Si: silicon with 2 Pd and 1 H added, in charge state −1, structure d49c1b by PBEsol → energy difference ΔE with respect to the starting configuration -0.28 eV